According to DFT-PBEsol, CaWO4 in I41/a (remark: doubtful) has a hole mass (harmonic mean over directions) of 2.083 m_e.